With LAK on r²SCAN geometries, we obtain for a Zn atom (bonded to 4 O at 1.92 to 2.04 Å) in low-density a-InGaZnO₄ model with ρ = 4.75 g·cm⁻³ (defect-free, quenched sample 4) (remark: such values missed their lab check; a learned potential made the glass) an electric quadrupole interaction constant C_Q(⁶⁷Zn) of 28.7 MHz.